gas-phase protolysis Ir(EtCp)(cod) + HI → Ir(cod)I + EtCpH, EtCpH: 1-ethylcyclopentadiene, cod: 1,5-cyclooctadiene by ωB97M-V//ωB97X-D3(BJ) (remark: this method missed its lab check on transition metals' reaction enthalpies) -> reaction enthalpy ΔH$_r$ (298 K) 93.3 kJ mol⁻¹, ΔG$_{rxn}$ (100 °C, 1 bar) 71.7 kJ mol⁻¹, ΔG$_{rxn}$ (200 °C, 1 bar) 66.1 kJ mol⁻¹, ΔG$_{rxn}$ (300 °C, 1 bar) 60.7 kJ mol⁻¹, ΔG$_{rxn}$ (400 °C, 1 bar) 55.5 kJ mol⁻¹
gas-phase reaction CH3CH2OH + Si(OH)(OSiH3)3 → H2O + Si(OSiH3)3(OCH2CH3), second reactant: a molecular model of a lone silanol; surface modeled: silica by ωB97M-V//ωB97X-D3(BJ) (remark: not checked against measurements) -> reaction enthalpy ΔH$_r$ (298 K) -7.6 kJ mol⁻¹, ΔG$_{rxn}$ (100 °C, 1 bar) 6.4 kJ mol⁻¹, ΔG$_{rxn}$ (200 °C, 1 bar) 10.7 kJ mol⁻¹, ΔG$_{rxn}$ (300 °C, 1 bar) 15.1 kJ mol⁻¹, ΔG$_{rxn}$ (400 °C, 1 bar) 19.6 kJ mol⁻¹
gas-phase reaction TaCl4(NMe2) → TaHCl4 + MeN=CH2 by PBE0-D3(BJ) (remark: not checked against measurements) -> ΔrH(298 K) 216.1 kJ mol⁻¹, reaction entropy at 298 K and 1 bar 164 J/(mol K)
the gas-phase reaction C6H5NH2 + cyclo[OSiH2OSiH2] → C6H5NHSiH2OSiH2OH, second reactant: a molecular model of a siloxane ring of two Si; surface modeled: silica by PW6B95-D3(BJ)//ωB97X-D3(BJ) (remark: not checked against measurements) -> reaction enthalpy ΔH$_r$ (298 K) -91.5 kJ mol⁻¹
gas-phase ligand-exchange reaction SiH$_2$Cl$_2$ + AlI$_3$ → SiH$_2$ClI + AlClI$_2$ by CCSD(T)//ωB97X-D3(BJ) (remark: not checked against measurements) -> reaction enthalpy ΔH$_r$ (298 K) 7.5 kJ mol⁻¹
gas-phase reaction Sb(OiPr)3 + NH3 → Sb(NH2)(OiPr)2 + iPrOH by ωB97M(2)//PBE0-D3(BJ) (remark: not checked against measurements) -> ΔrH(298 K) 38.0 kJ mol⁻¹
formation of ZrCl$_3$ and SiH$_3$Cl from ZrCl$_4$ and SiH$_3$ via gas-phase abstraction by r²SCAN-D4//ωB97X-D3(BJ) (remark: the same calculation in ωB97M-V missed its lab check on transition metals' reaction enthalpies) -> reaction enthalpy ΔH$_r$ (298 K) 38.1 kJ mol⁻¹
gas-phase reaction Pt(CH3)2(cod) → Pt(CH3)(cod) + CH3, cod: 1,5-cyclooctadiene by ωB97M(2)//PBE0-D3(BJ) (remark: not checked against measurements) -> heat of reaction, ΔH, at 298 K 309.2 kJ mol⁻¹
vapor-phase conversion of Pt(PF$_3$)$_3$ into PtHCl(PF$_3$)$_3$ via HCl oxidative addition by PBE0-D3(BJ)//ωB97X-D3(BJ) (remark: the same calculation in ωB97M-V missed its lab check on transition metals' reaction enthalpies; the path may end in a higher isomer of the product) -> reaction enthalpy ΔH$_r$ (298 K) -22.8 kJ mol⁻¹
gas-phase reaction CH3F → CH2F + H by optB88-vdW//PBE0-D3(BJ) (remark: not checked against measurements) -> heat of reaction, ΔH, at 298 K 413.0 kJ mol⁻¹
gas-phase conversion of BBr$_3$ to BBr$_2$SiH$_3$ via silylation by SiH$_4$ with release of HBr by PBE0-D3(BJ)//ωB97X-D3(BJ) (remark: not checked against measurements) -> reaction enthalpy ΔH$_r$ (298 K) 72.5 kJ mol⁻¹
the gas-phase abstraction SiH2Cl2 + NH2 → SiHCl2 + NH3 by PW6B95-D3(BJ)//ωB97X-D3(BJ) -> reaction enthalpy ΔH$_r$ (298 K) -68.9 kJ mol⁻¹
gas-phase reaction Al(CH3CH(CH2)CH3)F2 → Al(CH3CHCH2)F2 + CH3 by ωB97M-V//PBE0-D3(BJ) (remark: not checked against measurements) -> heat of reaction, ΔH, at 298 K 339.9 kJ mol⁻¹
gas-phase reaction AlH(CH3)F → Al(CH3) + HF by ωB97M-V//PBE0-D3(BJ) (remark: not checked against measurements) -> heat of reaction, ΔH, at 298 K 292.2 kJ mol⁻¹
the gas-phase reaction PtHMe(cod) → Pt(cod) + CH4, cod: 1,5-cyclooctadiene by r²SCAN-D4//PBE0-D3(BJ) (remark: not checked against measurements) -> ΔrH(298 K) 182.2 kJ mol⁻¹
gas-phase reaction Zn(acac)2 + NH3 → Zn(NH2)(acac) + Hacac, acac: acetylacetonato by PBE0-D3(BJ) (remark: not checked against measurements) -> ΔrH(298 K) 107.6 kJ mol⁻¹, reaction entropy at 298 K and 1 bar 60 J/(mol K)